First-principles data

According to r2SCAN+rVV10//rev-vdW-DF2, the reaction 3 Ni(CH2CHCH2)Cp(g) + 1/2 [AlCl3]2(g) + 9/10 H2(g) → Ni3Al(s) + 24/5 CpH(g) + 3 HCl(g) (remark: this method missed its lab check, putting depositions too far uphill) has a reaction energy without zero-point or thermal corrections of 1.90 eV, a Δ$_{r}$G at 200 °C, p$_{i}$ = 1 bar for every gas of -0.56 eV, a Δ$_{r}$G at 300 °C, p$_{i}$ = 1 bar for every gas of -1.03 eV and a Δ$_{r}$G at 400 °C, p$_{i}$ = 1 bar for every gas of -1.48 eV.
At the r2SCAN on HSE06 geometries level, Cl on C's site in 4H-SiC (P63mc) (4H polytype, charge +2, spin 1/2, on the hexagonal site of C, about Cs symmetry, nucleus: Si with 4 C at 1.88 to 1.90 Å and 1 Si at 2.62 Å, 2.62 Å from the atom with the most spin, mean of 2 alike) shows a spin density integrated over the atom's Voronoi cell of 0.048 electrons.
At the PBEsol on rescaled r2SCAN geometries level, a free-standing wire, 0.59 nm across and running along [100], of AlIr (Pm-3m) (6-atom Al$_{3}$Ir$_{3}$ repeat unit) (remark: this method missed its lab check on elements' work functions) shows an electron work function of 4.51 eV.
At the RPA+rSE@PBEsol//r2SCAN+rVV10 level, atomic O adsorbed on Si0.5Ge0.5(100)-(2×1), with one H on each dimer atom (surface concentration 0.82E14 cm-2) (remark: not checked against measurements; one random arrangement of the alloy; a bond of the surface opens) shows an adsorption energy, defined as E(adsorbate/surface) − E(surface) − E(free adsorbate) of -6.32 eV.